InGaAl3P5 in Imm2, (100) surface, 5.9 Å film
functional: HSE
computed Eg^dir: 1.257 eV

Ta2CrMn3 intermetallic in R-3m, Zn_Mn defect, 16.7% Zn-doped
functional: r²SCAN
remark: doubtful
mean density of states in a window of roughly ±0.4 eV centred on EF: 0.800 states/eV per atom
electron spin polarization in an energy window around EF: 13.78 %

Rb2LiVS4 (rubidium lithium vanadium sulfide) in Fddd, Sn_V defect, substituted fraction x = 1/4
functional: GGA-PBEsol
substitution energy E_sub: 3.01 eV

KSnF3 in R-3, (10-11) surface, 16.0 Å film
functional: r²SCAN
electron affinity: 1.11 eV

Sc4Hf4Bi3As (scandium hafnium bismuth arsenide) in I4mm
functional: GGA-PBEsol
mean density of states in a window of roughly ±0.4 eV centred on EF: 0.810 states/eV per atom
mixing energy relative to ScHfBi and ScHfAs in the P4/nmm structure: 26.14 meV per atom

Cd8Te3Se4S in P3m1
functional: HSE
computed E_gap: 1.25 eV

cubic strontium titanium trioxide, La_Sr defect, substituted fraction x = 1/8
functional: GGA-PBEsol
remark: doubtful
substitution energy E_sub: -1.18 eV

KLaSiSe4 in P2_1, Bi_Si defect, substituted fraction x = 1/4
functional: r²SCAN
substitution energy E_sub: 2.58 eV

dibismuth tetroxide (0 0 1) surface in C2/c, 6.6 Å slab
functional: GGA-PBEsol
surface energy per unit area: 0.83 J m⁻²

In4HgSe3 (indium mercury selenide) in Pmn2_1, (1 1 0) slab, 12.0 Å slab
functional: r²SCAN
surface energy per unit area: 0.33 J m⁻²

Mg2PtAg3O6 (magnesium platinum silver oxide) in C2/m, (0 1 0) slab, 13.8 Å slab
functional: GGA-PBEsol
computed E_gap: 0.00 eV

CoIr3 intermetallic in Pm-3m
functional: PBEsol+SOC
mean density of states in a window of roughly ±0.4 eV centred on EF: 1.377 states/eV per atom

ordered GaP0.375As0.625 in R3m, P_Ga⁰ defect (site 5 of 8), 48-atom host supercell, chemical potentials taken from the elemental phases
functional: DFT-LDA
remark: doubtful: it includes the strain energy of another functional's geometry
defect formation energy: 2.53 eV

Ti6Rh7Al16 in Fm-3m, Mn substituting for Ti, 1 in 6
functional: r²SCAN
lattice parameter a: 12.03 Å
average distance from the impurity site to the 16 nearest atoms: 3.155 Å
relative change in mean atomic volume: -0.472 %

PdSnSe4 (palladium tin selenide) in C2/m, As_Se defect (next to 2 Pd and 1 Sn), substituted fraction x = 1/24
functional: SCAN+rVV10
substitution energy E_sub: 0.80 eV

YPd2Si2 (yttrium palladium silicide), (100) slab, approximately 8 Å thick, with Pt on the outermost Pd sites
functional: v2-sregTM
vacuum work function: 4.36 eV